Relaxed structures from a DFT study of Mn substituting for Co at the coincidence interface of Si-terminated CoSi2(111) with Si-terminated 3C-SiC(111)

They can include metastable forms and reference structures, such as a clean host or a free molecule. Learned potentials proposed many of the starting structures, and made any amorphous part.

A periodic cell (C52Co36Si124), relaxed in r2SCAN with the first 53 atoms held:
212
Lattice="11.2757 0 0 -5.6379 9.765 0 0 0 22.6216" pbc="T T T"
Co 0.56 2.131 0.224
Co 3.724 2.077 0.18
Co 7.621 2.184 0.18
Co 5.58 5.506 0.18
Co -4.067 8.218 0.224
Co 3.518 9.182 0.224
Co -1.726 5.23 0.847
Co 1.977 5.653 0.847
Co -0.24 8.648 0.847
Si 2.005 0.775 1.145
Si 9.608 1.346 1.145
Si 5.312 7.645 1.145
Si 5.624 1.184 1.162
Si 0.259 4.25 1.183
Si 3.857 4.306 1.162
Si 7.444 4.276 1.162
Si -2.081 7.419 1.183
Si 1.834 7.861 1.183
Si 0.004 0 19.827
Si 6.062 1.487 19.945
Si 0.769 2.977 19.949
Si 3.901 3.776 19.945
Si 6.963 4.503 19.945
Si -3.438 7.615 19.949
Si 2.681 8.939 19.949
Si 2.999 0.852 20.002
Si 9.044 2.169 20.002
Si -1.332 5.279 19.962
Si 1.738 5.97 19.962
Si 4.882 6.745 20.002
Si -0.395 8.283 19.962
C -0.994 3.494 20.524
C 2.13 4.197 20.493
C -3.062 5.826 20.493
C 3.115 7.154 20.524
C -2.11 8.883 20.524
C 0.944 9.508 20.493
C 9.593 0.386 20.564
C 1.181 1.268 20.564
C 4.352 2.074 20.629
C 7.309 2.729 20.629
C 5.264 4.963 20.629
C 0.004 6.51 20.604
C 6.151 8.112 20.564
Si 5.642 3.255 22.177
Si 0.004 0 22.281
Si 2.08 3.745 22.298
Si -3.429 6.095 22.298
Si 1.361 9.69 22.298
Si -1.45 3.329 22.35
Si 3.486 6.842 22.35
Si -2.024 9.36 22.35
Si 0.004 6.51 22.529
Si 0.105 2.249 2.641
Si 3.708 2.256 2.6
Si 7.513 2.282 2.605
Si 5.584 5.549 2.598
Si -3.901 8.655 2.616
Si 3.666 8.927 2.633
Si -1.982 5.619 2.978
Si 1.791 5.594 2.999
Si -0.014 8.946 2.978
Co 1.892 1.098 3.405
Co 9.425 1.317 3.401
Co -0.095 4.463 3.43
Co 3.686 4.463 3.397
Co 7.429 4.48 3.438
Co 5.478 7.718 3.413
Co -1.932 7.812 3.428
Co 5.621 1.352 3.48
Co 1.832 7.789 3.502
Si -0.045 0.141 4.234
Si 7.528 0.248 4.249
Si 1.84 3.335 4.228
Si 3.76 0.219 4.308
Si -1.969 3.414 4.292
Si 5.551 3.479 4.294
Si -0.069 6.697 4.304
Si 3.687 6.66 4.294
Si 7.378 6.686 4.253
Si 1.824 1.294 5.743
Si 9.335 1.332 5.731
Si -0.043 4.546 5.747
Si 3.681 4.59 5.744
Si 7.431 4.561 5.747
Si -1.971 7.837 5.669
Si 5.556 1.373 5.785
Si 1.798 7.847 5.801
Si 5.518 7.834 5.758
Co -0.099 0.282 6.542
Co 7.436 0.267 6.529
Co 1.822 3.491 6.524
Co 3.716 0.184 6.601
Co -1.925 3.495 6.589
Co 5.552 3.571 6.591
Co -3.807 6.756 6.572
Co -0.13 6.756 6.589
Co 3.644 6.765 6.579
Si 7.437 2.43 7.214
Si -1.955 5.607 7.171
Si -3.918 8.979 7.233
Si 3.691 2.421 7.297
Si -0.009 8.951 7.322
Si 3.672 8.965 7.32
Si -0.029 2.438 7.378
Si 1.791 5.675 7.365
Si 5.51 5.754 7.385
Co -1.994 7.773 8.102
Si 7.344 0.331 8.814
Si -0.107 0.403 8.841
Si -1.851 3.575 8.849
Si 1.85 3.595 8.831
Si -0.071 6.694 8.843
Si 3.703 0.389 8.86
Si 5.527 3.711 8.874
Si 7.275 6.769 8.856
Si 3.576 6.892 8.851
Co 7.459 2.569 9.416
Co -3.823 8.973 9.47
Co 3.743 2.554 9.555
Co 3.549 9.101 9.625
Co -0.275 8.784 9.746
Co 0.113 2.537 9.835
Co 1.731 5.752 9.834
Co 5.39 6.052 9.881
Si 5.616 1.369 10.17
Si 9.321 1.537 10.203
Si 7.309 4.701 10.168
Si 1.748 7.971 10.202
Si 1.983 1.339 10.277
Si -0.326 4.748 10.265
Si 3.673 4.679 10.26
Si 5.493 8.264 10.327
Si -2.169 7.763 10.393
Si 0.78 2.829 12.308
Si 1.77 5.884 12.253
Si 4.902 6.562 12.32
Si -0.388 8.242 12.317
Si 3.898 3.66 12.446
Si -1.217 5.149 12.441
Si 2.667 8.864 12.387
Si 2.977 0.707 12.467
Si 6.07 1.416 12.47
Si 9.126 2.097 12.476
Si 7.025 4.405 12.482
Si -3.323 7.409 12.506
Si 5.663 9.543 12.472
C 2.125 4.117 12.979
C 0.053 6.466 12.979
C 3.128 7.103 12.956
C 0.924 9.432 13.026
C 9.577 0.338 13.068
C 1.244 1.117 13.084
C 4.324 1.919 13.066
C 7.4 2.641 13.068
C -0.879 3.381 13.071
C 5.27 4.861 13.072
C -2.944 5.656 13.083
C 6.185 7.826 13.078
C -2.111 8.741 13.068
Si -0.856 3.42 14.945
Si 2.156 4.173 14.89
Si 0.04 6.46 14.885
Si 3.085 7.154 14.871
Si 0.899 9.435 14.93
Si 9.564 0.39 14.953
Si 1.289 1.17 14.957
Si 4.337 1.938 14.96
Si 7.395 2.667 14.965
Si 5.243 4.918 14.955
Si -2.979 5.679 14.973
Si 6.133 7.899 14.957
Si -2.127 8.717 14.95
C 0.439 4.702 15.526
C 3.49 5.421 15.53
C -1.689 6.96 15.545
C 1.349 7.686 15.519
C 4.379 8.4 15.53
C 4.799 0.194 15.569
C 7.829 0.913 15.564
C -0.441 1.675 15.561
C 2.593 2.441 15.551
C 5.658 3.174 15.571
C 8.698 3.922 15.582
C 6.557 6.165 15.581
C -3.868 9.197 15.551
Si -0.449 1.708 17.435
Si 2.586 2.486 17.445
Si 0.434 4.725 17.427
Si 3.492 5.471 17.44
Si -1.701 6.984 17.44
Si 1.33 7.706 17.424
Si 4.366 8.436 17.419
Si -3.874 9.239 17.43
Si 4.774 0.218 17.463
Si 7.814 0.925 17.456
Si 5.651 3.209 17.452
Si 8.693 3.943 17.472
Si 6.556 6.215 17.464
C 0.833 2.975 18.048
C 2.639 8.935 18.047
C 5.65 9.721 17.979
C 3.028 0.76 18.081
C 6.071 1.462 18.067
C 9.091 2.175 18.092
C 3.918 3.733 18.058
C 6.964 4.452 18.07
C -1.292 5.233 18.066
C 1.745 5.965 18.058
C 4.831 6.71 18.08
C -3.427 7.509 18.053
C -0.401 8.23 18.063

A periodic cell (C52Co35MnSi124, net moment 1.6 μB), relaxed in r2SCAN with the first 53 atoms held:
212
Lattice="11.2757 0 0 -5.6379 9.765 0 0 0 22.6216" pbc="T T T"
Co 0.56 2.131 0.224
Co 3.724 2.077 0.18
Co 7.621 2.184 0.18
Co 5.58 5.506 0.18
Co -4.067 8.218 0.224
Co 3.518 9.182 0.224
Co -1.726 5.23 0.847
Co 1.977 5.653 0.847
Co -0.24 8.648 0.847
Si 2.005 0.775 1.145
Si 9.608 1.346 1.145
Si 5.312 7.645 1.145
Si 5.624 1.184 1.162
Si 0.259 4.25 1.183
Si 3.857 4.306 1.162
Si 7.444 4.276 1.162
Si -2.081 7.419 1.183
Si 1.834 7.861 1.183
Si 0.004 0 19.827
Si 6.062 1.487 19.945
Si 0.769 2.977 19.949
Si 3.901 3.776 19.945
Si 6.963 4.503 19.945
Si -3.438 7.615 19.949
Si 2.681 8.939 19.949
Si 2.999 0.852 20.002
Si 9.044 2.169 20.002
Si -1.332 5.279 19.962
Si 1.738 5.97 19.962
Si 4.882 6.745 20.002
Si -0.395 8.283 19.962
C -0.994 3.494 20.524
C 2.13 4.197 20.493
C -3.062 5.826 20.493
C 3.115 7.154 20.524
C -2.11 8.883 20.524
C 0.944 9.508 20.493
C 9.593 0.386 20.564
C 1.181 1.268 20.564
C 4.352 2.074 20.629
C 7.309 2.729 20.629
C 5.264 4.963 20.629
C 0.004 6.51 20.604
C 6.151 8.112 20.564
Si 5.642 3.255 22.177
Si 0.004 0 22.281
Si 2.08 3.745 22.298
Si -3.429 6.095 22.298
Si 1.361 9.69 22.298
Si -1.45 3.329 22.35
Si 3.486 6.842 22.35
Si -2.024 9.36 22.35
Si 0.004 6.51 22.529
Si 0.148 2.155 2.625
Si 3.74 2.162 2.61
Si 7.544 2.19 2.609
Si 5.617 5.465 2.608
Si -3.865 8.576 2.622
Si 3.703 8.841 2.624
Si 1.857 5.399 2.996
Si -1.934 5.493 2.99
Si 0.046 8.744 2.992
Co 1.923 0.987 3.409
Co 5.659 1.165 3.44
Co 9.464 1.204 3.404
Co -0.05 4.325 3.446
Co 3.765 4.324 3.43
Co 7.464 4.365 3.431
Co 5.51 7.623 3.404
Co 1.917 7.611 3.459
Co -1.895 7.68 3.456
Si 7.575 0.09 4.249
Si 1.888 3.188 4.248
Si 7.426 6.565 4.245
Si -0.009 0.018 4.276
Si 3.784 0.062 4.318
Si 5.626 3.293 4.258
Si 9.348 3.286 4.305
Si -0.01 6.538 4.31
Si 3.758 6.505 4.314
Si 1.847 1.086 5.763
Si 5.608 1.134 5.766
Si 9.405 1.122 5.75
Si 0.001 4.362 5.766
Si 3.745 4.398 5.767
Si 7.524 4.37 5.757
Si -1.891 7.633 5.772
Si 1.87 7.646 5.774
Si 5.609 7.649 5.754
Co 7.482 0.04 6.531
Co 1.869 3.293 6.534
Co 5.627 3.321 6.533
Co -3.748 6.544 6.527
Co 3.727 0.014 6.591
Co 11.244 0.029 6.619
Co -1.855 3.284 6.574
Co -0.003 6.543 6.565
Co 3.729 6.583 6.594
Si 3.756 2.205 7.234
Si 7.508 2.222 7.23
Si -1.856 5.438 7.337
Si 5.621 5.49 7.259
Si 0.025 2.196 7.394
Si 1.873 5.467 7.36
Si -3.798 8.699 7.401
Si -0.038 8.707 7.358
Si 3.703 8.762 7.399
Si 7.362 0.066 8.799
Si -1.808 3.278 8.836
Si 1.916 3.357 8.817
Si 5.636 3.383 8.806
Si -3.646 6.451 8.774
Si -0.012 6.535 8.82
Si 11.186 0.057 8.924
Si 3.684 6.659 8.854
Si -1.969 9.746 8.859
Co 3.771 2.227 9.447
Co 7.51 2.24 9.444
Co 5.651 5.646 9.504
Co 0.161 2.221 9.81
Co -1.78 5.378 9.769
Co 1.879 5.555 9.784
Co -0.139 8.664 9.782
Co 3.517 8.904 9.833
Mn -3.939 8.518 9.933
Si 5.64 1.169 10.157
Si 0.097 4.366 10.21
Si 3.802 4.38 10.161
Si 7.463 4.393 10.174
Si -1.928 7.508 10.224
Si 1.764 7.69 10.208
Si 2.033 1.06 10.278
Si 9.389 1.332 10.272
Si 5.251 7.68 10.408
Si -1.349 5.275 12.282
Si 1.741 5.937 12.277
Si -0.374 8.298 12.283
Si 2.704 8.949 12.339
Si 0.777 2.934 12.351
Si -3.451 7.586 12.394
Si 3.006 0.79 12.464
Si 6.072 1.484 12.455
Si 9.102 2.186 12.467
Si 3.908 3.763 12.452
Si 6.969 4.494 12.469
Si 4.821 6.749 12.527
Si -5.575 9.696 12.542
C 0.005 6.504 12.927
C -0.917 3.501 13.012
C 2.133 4.195 12.992
C -3.037 5.797 13.021
C 3.051 7.196 13.027
C -2.122 8.805 13.025
C 0.941 9.498 12.998
C 9.591 0.437 13.078
C 1.277 1.242 13.11
C 4.335 2.013 13.06
C 7.377 2.724 13.068
C 5.235 4.989 13.078
C 6.117 7.986 13.169
Si -0.881 3.506 14.909
Si 2.152 4.239 14.906
Si -3.017 5.767 14.925
Si 0.006 6.504 14.851
Si 3.037 7.228 14.917
Si -2.137 8.773 14.918
Si 0.894 9.492 14.908
Si 9.557 0.463 14.965
Si 1.293 1.255 14.982
Si 4.337 2.003 14.954
Si 7.381 2.732 14.957
Si 5.225 4.996 14.968
Si 6.104 7.995 15.016
C 4.791 0.249 15.549
C 0.425 4.757 15.515
C 3.473 5.488 15.548
C -1.712 7.014 15.522
C 1.305 7.738 15.522
C 7.817 0.973 15.558
C -0.45 1.755 15.55
C 2.599 2.509 15.565
C 5.648 3.243 15.568
C 8.676 4 15.553
C 6.536 6.241 15.587
C 4.345 8.473 15.561
C -3.869 9.272 15.565
Si -0.456 1.754 17.43
Si 0.424 4.76 17.421
Si -1.713 7.017 17.426
Si 1.306 7.74 17.425
Si 4.349 8.479 17.436
Si -3.874 9.282 17.438
Si 4.768 0.251 17.452
Si 7.805 0.962 17.451
Si 2.586 2.526 17.454
Si 5.645 3.248 17.451
Si 8.684 3.987 17.454
Si 3.483 5.51 17.452
Si 6.548 6.255 17.467
C 0.829 3.009 18.047
C -5.632 9.761 17.978
C 3.028 0.794 18.085
C 6.064 1.494 18.062
C 9.083 2.212 18.083
C 3.915 3.767 18.063
C 6.958 4.485 18.068
C -1.3 5.264 18.059
C 1.733 5.995 18.059
C 4.823 6.745 18.086
C -3.433 7.541 18.053
C -0.417 8.259 18.061
C 2.622 8.967 18.051

A periodic cell (C52Co35MnSi124, net moment 2.5 μB), relaxed in r2SCAN with the first 53 atoms held:
212
Lattice="11.2757 0 0 -5.6379 9.765 0 0 0 22.6216" pbc="T T T"
Co 0.56 2.131 0.224
Co 3.724 2.077 0.18
Co 7.621 2.184 0.18
Co 5.58 5.506 0.18
Co -4.067 8.218 0.224
Co 3.518 9.182 0.224
Co -1.726 5.23 0.847
Co 1.977 5.653 0.847
Co -0.24 8.648 0.847
Si 2.005 0.775 1.145
Si 9.608 1.346 1.145
Si 5.312 7.645 1.145
Si 5.624 1.184 1.162
Si 0.259 4.25 1.183
Si 3.857 4.306 1.162
Si 7.444 4.276 1.162
Si -2.081 7.419 1.183
Si 1.834 7.861 1.183
Si 0.004 0 19.827
Si 6.062 1.487 19.945
Si 0.769 2.977 19.949
Si 3.901 3.776 19.945
Si 6.963 4.503 19.945
Si -3.438 7.615 19.949
Si 2.681 8.939 19.949
Si 2.999 0.852 20.002
Si 9.044 2.169 20.002
Si -1.332 5.279 19.962
Si 1.738 5.97 19.962
Si 4.882 6.745 20.002
Si -0.395 8.283 19.962
C -0.994 3.494 20.524
C 2.13 4.197 20.493
C -3.062 5.826 20.493
C 3.115 7.154 20.524
C -2.11 8.883 20.524
C 0.944 9.508 20.493
C 9.593 0.386 20.564
C 1.181 1.268 20.564
C 4.352 2.074 20.629
C 7.309 2.729 20.629
C 5.264 4.963 20.629
C 0.004 6.51 20.604
C 6.151 8.112 20.564
Si 5.642 3.255 22.177
Si 0.004 0 22.281
Si 2.08 3.745 22.298
Si -3.429 6.095 22.298
Si 1.361 9.69 22.298
Si -1.45 3.329 22.35
Si 3.486 6.842 22.35
Si -2.024 9.36 22.35
Si 0.004 6.51 22.529
Si 0.107 2.127 2.627
Si 3.706 2.131 2.604
Si 7.497 2.154 2.604
Si 5.575 5.432 2.602
Si -3.901 8.541 2.622
Si 3.665 8.802 2.629
Si 1.788 5.346 2.99
Si -2.033 5.408 2.984
Si -0.038 8.668 3
Co 1.881 0.957 3.399
Co 5.608 1.097 3.427
Co 9.412 1.165 3.399
Co -0.12 4.277 3.449
Co 3.714 4.288 3.42
Co 1.856 7.56 3.441
Co 5.462 7.582 3.397
Co 7.363 4.294 3.456
Co -1.969 7.597 3.477
Si 7.512 0.033 4.241
Si 1.834 3.148 4.239
Si 7.353 6.495 4.243
Si 5.579 9.742 4.237
Si 5.537 3.21 4.295
Si 9.268 3.241 4.307
Si -0.081 6.473 4.313
Si 3.7 6.456 4.295
Si -1.92 9.759 4.298
Si 1.779 1.032 5.748
Si 9.314 1.056 5.742
Si 3.665 4.326 5.75
Si 5.527 7.564 5.735
Si 5.516 1.038 5.764
Si -0.095 4.295 5.771
Si 7.395 4.257 5.773
Si -1.991 7.539 5.783
Si 1.778 7.574 5.761
Co 1.799 3.24 6.52
Co 7.423 6.427 6.519
Co 1.761 9.728 6.53
Co 5.483 3.181 6.592
Co 9.313 3.211 6.571
Co -0.099 6.472 6.572
Co 3.647 6.506 6.568
Co -2.001 9.696 6.57
Co 5.523 9.722 6.551
Si 5.521 5.376 7.232
Si -0.072 2.122 7.324
Si 7.42 2.134 7.254
Si 1.78 5.426 7.341
Si -3.898 8.59 7.293
Si 3.611 2.079 7.361
Si -1.955 5.359 7.357
Si -0.127 8.629 7.367
Si 3.621 8.675 7.361
Si 9.365 3.192 8.834
Si 1.791 3.364 8.764
Si 7.463 6.298 8.792
Si -0.116 6.456 8.838
Si 3.595 6.567 8.83
Si -2.091 9.566 8.827
Si 1.657 9.731 8.808
Si 5.457 9.68 8.814
Si 5.396 3.137 8.873
Co 5.478 5.364 9.445
Co 7.377 2.132 9.47
Co -3.967 8.403 9.565
Co 0.108 2.122 9.655
Co -1.863 5.28 9.782
Co 1.786 5.516 9.776
Co -0.237 8.586 9.802
Co 3.504 8.8 9.793
Mn 3.266 1.91 9.911
Si 5.512 1.055 10.223
Si 9.32 1.242 10.245
Si 3.644 4.289 10.202
Si 7.364 4.291 10.166
Si -2.102 7.426 10.236
Si 5.327 7.483 10.216
Si 1.699 7.649 10.209
Si 0.026 4.256 10.263
Si 1.371 0.545 10.571
Si -1.334 5.277 12.291
Si 1.766 5.97 12.285
Si -0.349 8.317 12.253
Si 2.75 8.971 12.325
Si -3.384 7.58 12.421
Si 0.134 0.043 12.546
Si 3.068 0.863 12.45
Si 6.113 1.502 12.471
Si 9.144 2.193 12.463
Si 0.831 3.035 12.453
Si 3.928 3.8 12.485
Si 6.99 4.506 12.472
Si 4.878 6.797 12.46
C 0.02 6.522 12.922
C -0.898 3.52 13.042
C -3.013 5.796 13.042
C 3.102 7.224 13.002
C -2.091 8.851 13.002
C 0.977 9.509 12.994
C 9.633 0.466 13.085
C 4.39 2.059 13.097
C 7.418 2.74 13.067
C 2.174 4.262 13.05
C 5.263 5.032 13.069
C 6.177 8.045 13.101
C 1.352 1.352 13.169
Si 0.025 6.523 14.848
Si -0.862 3.523 14.933
Si 2.183 4.279 14.947
Si -2.997 5.78 14.937
Si 3.074 7.25 14.902
Si -2.113 8.804 14.907
Si 0.924 9.506 14.901
Si 9.585 0.485 14.961
Si 1.339 1.308 15.012
Si 4.369 2.033 14.98
Si 7.41 2.748 14.96
Si 5.25 5.028 14.964
Si 6.14 8.029 14.974
C 4.819 0.268 15.548
C 0.442 4.779 15.529
C -1.693 7.038 15.517
C 1.333 7.752 15.512
C 4.38 8.492 15.545
C 7.842 0.988 15.559
C -0.424 1.775 15.561
C 2.638 2.548 15.601
C 5.679 3.272 15.572
C 8.696 4.016 15.568
C 3.504 5.52 15.561
C 6.557 6.274 15.578
C -3.842 9.303 15.556
Si -0.442 1.765 17.437
Si 0.435 4.774 17.43
Si -1.7 7.032 17.424
Si 1.324 7.75 17.419
Si 4.369 8.491 17.427
Si -3.859 9.295 17.434
Si 4.784 0.261 17.452
Si 7.819 0.972 17.45
Si 2.607 2.546 17.474
Si 5.663 3.265 17.454
Si 8.695 3.999 17.463
Si 3.502 5.529 17.46
Si 6.561 6.274 17.462
C 0.02 0.005 17.977
C 2.637 8.975 18.046
C 3.042 0.805 18.088
C 6.077 1.505 18.061
C 9.094 2.221 18.087
C 0.841 3.02 18.054
C 3.933 3.784 18.071
C 6.97 4.501 18.069
C -1.291 5.277 18.062
C 1.746 6.006 18.061
C 4.838 6.76 18.088
C -3.421 7.554 18.051
C -0.402 8.268 18.059

A periodic cell (C52Co35MnSi124, net moment 1.8 μB), relaxed in r2SCAN with the first 53 atoms held:
212
Lattice="11.2757 0 0 -5.6379 9.765 0 0 0 22.6216" pbc="T T T"
Co 0.56 2.131 0.224
Co 3.724 2.077 0.18
Co 7.621 2.184 0.18
Co 5.58 5.506 0.18
Co -4.067 8.218 0.224
Co 3.518 9.182 0.224
Co -1.726 5.23 0.847
Co 1.977 5.653 0.847
Co -0.24 8.648 0.847
Si 2.005 0.775 1.145
Si 9.608 1.346 1.145
Si 5.312 7.645 1.145
Si 5.624 1.184 1.162
Si 0.259 4.25 1.183
Si 3.857 4.306 1.162
Si 7.444 4.276 1.162
Si -2.081 7.419 1.183
Si 1.834 7.861 1.183
Si 0.004 0 19.827
Si 6.062 1.487 19.945
Si 0.769 2.977 19.949
Si 3.901 3.776 19.945
Si 6.963 4.503 19.945
Si -3.438 7.615 19.949
Si 2.681 8.939 19.949
Si 2.999 0.852 20.002
Si 9.044 2.169 20.002
Si -1.332 5.279 19.962
Si 1.738 5.97 19.962
Si 4.882 6.745 20.002
Si -0.395 8.283 19.962
C -0.994 3.494 20.524
C 2.13 4.197 20.493
C -3.062 5.826 20.493
C 3.115 7.154 20.524
C -2.11 8.883 20.524
C 0.944 9.508 20.493
C 9.593 0.386 20.564
C 1.181 1.268 20.564
C 4.352 2.074 20.629
C 7.309 2.729 20.629
C 5.264 4.963 20.629
C 0.004 6.51 20.604
C 6.151 8.112 20.564
Si 5.642 3.255 22.177
Si 0.004 0 22.281
Si 2.08 3.745 22.298
Si -3.429 6.095 22.298
Si 1.361 9.69 22.298
Si -1.45 3.329 22.35
Si 3.486 6.842 22.35
Si -2.024 9.36 22.35
Si 0.004 6.51 22.529
Si 0.154 2.139 2.622
Si 3.743 2.141 2.61
Si 7.548 2.172 2.611
Si 5.618 5.45 2.611
Si -3.866 8.56 2.621
Si 3.705 8.827 2.622
Si 1.864 5.367 2.993
Si -1.934 5.463 2.992
Si 0.048 8.702 2.994
Co 1.927 0.967 3.41
Co 5.665 1.125 3.434
Co 9.471 1.185 3.407
Co 3.772 4.297 3.433
Co 7.463 4.344 3.435
Co 5.507 7.608 3.406
Co -0.044 4.302 3.451
Co -1.899 7.648 3.456
Co 1.924 7.581 3.452
Si 5.632 3.255 4.245
Si 3.784 0.028 4.316
Si 7.585 0.061 4.252
Si 1.891 3.163 4.255
Si 9.352 3.266 4.306
Si -0.008 6.51 4.311
Si 3.762 6.473 4.312
Si 7.422 6.542 4.251
Si 5.635 9.762 4.288
Si 1.864 1.047 5.76
Si 5.623 1.076 5.764
Si 9.43 1.087 5.755
Si 0.006 4.336 5.771
Si 7.527 4.338 5.764
Si 3.746 4.354 5.763
Si -1.9 7.589 5.774
Si 1.871 7.612 5.769
Si 5.6 7.621 5.755
Co 7.516 0.001 6.54
Co 1.872 3.253 6.545
Co 5.631 3.255 6.511
Co 7.503 6.518 6.534
Co -1.839 3.253 6.571
Co -0.006 6.514 6.564
Co 3.72 6.542 6.585
Co -1.899 9.729 6.589
Co 5.633 9.758 6.646
Si 3.76 2.153 7.237
Si 7.524 2.183 7.224
Si 5.614 5.429 7.219
Si 0.039 2.151 7.399
Si -1.889 5.425 7.365
Si 1.868 5.43 7.361
Si -3.784 8.653 7.411
Si -0.003 8.681 7.356
Si 3.738 8.713 7.407
Si 7.454 0.03 8.821
Si -1.749 3.22 8.821
Si 1.913 3.302 8.823
Si 5.613 3.258 8.776
Si -0.02 6.515 8.812
Si 7.509 6.457 8.817
Si 3.678 6.611 8.849
Si -1.932 9.696 8.848
Si 5.624 9.752 8.953
Co 7.566 2.218 9.443
Co 5.539 5.466 9.43
Co 3.75 2.129 9.463
Mn -1.845 5.354 9.837
Co 1.86 5.52 9.782
Co -0.072 8.659 9.764
Co 0.19 2.142 9.869
Co -3.862 8.521 9.887
Co 3.637 8.831 9.872
Si 5.682 1.15 10.153
Si 0.104 4.303 10.232
Si 3.759 4.284 10.161
Si 7.34 4.354 10.161
Si -1.911 7.567 10.211
Si 1.816 7.662 10.209
Si 2.041 0.957 10.294
Si 9.412 1.269 10.289
Si 5.443 7.521 10.289
Si -1.338 5.289 12.31
Si 1.744 5.944 12.277
Si -3.461 7.626 12.336
Si -0.365 8.297 12.274
Si 2.713 8.954 12.335
Si 0.775 2.951 12.361
Si 3.019 0.802 12.468
Si 6.071 1.495 12.454
Si 9.09 2.206 12.467
Si 3.905 3.771 12.459
Si 6.956 4.509 12.47
Si 4.833 6.762 12.47
Si 0.017 0 12.617
C 0.015 6.514 12.94
C -0.92 3.509 13.029
C 2.132 4.205 13.001
C -3.055 5.825 13.005
C 3.066 7.203 13.011
C -2.12 8.813 13.008
C 0.946 9.505 12.99
C 9.565 0.469 13.107
C 1.282 1.261 13.117
C 4.338 2.024 13.069
C 7.37 2.74 13.067
C 5.228 5.008 13.075
C 6.102 8.036 13.115
Si -0.885 3.515 14.918
Si 2.151 4.25 14.912
Si -3.025 5.785 14.913
Si 0.01 6.513 14.855
Si 3.043 7.234 14.908
Si -2.137 8.777 14.906
Si 0.895 9.498 14.904
Si 9.544 0.481 14.988
Si 1.296 1.267 14.994
Si 4.339 2.012 14.957
Si 7.377 2.747 14.957
Si 5.219 5.01 14.961
Si 6.097 8.016 14.991
C 4.791 0.254 15.544
C 8.671 4.015 15.55
C 0.424 4.765 15.52
C 3.472 5.498 15.549
C -1.712 7.022 15.518
C 1.311 7.747 15.518
C 7.807 0.987 15.564
C -0.451 1.764 15.56
C 2.6 2.519 15.569
C 5.645 3.256 15.568
C 6.528 6.262 15.572
C 4.343 8.484 15.556
C -3.87 9.278 15.555
Si 4.767 0.254 17.449
Si -0.457 1.76 17.437
Si 0.423 4.766 17.424
Si -1.714 7.022 17.423
Si 1.309 7.746 17.423
Si 4.349 8.484 17.435
Si -3.875 9.285 17.435
Si 7.8 0.969 17.456
Si 2.586 2.531 17.458
Si 5.644 3.255 17.45
Si 8.68 3.997 17.453
Si 3.482 5.516 17.452
Si 6.545 6.266 17.46
C 0.006 -0.001 17.977
C 0.829 3.014 18.05
C -3.434 7.546 18.05
C 2.622 8.973 18.049
C 3.028 0.797 18.082
C 6.061 1.499 18.062
C 9.081 2.219 18.083
C 3.914 3.772 18.063
C 6.955 4.495 18.064
C -1.301 5.269 18.059
C 1.733 6 18.059
C 4.822 6.751 18.084
C -0.416 8.263 18.058
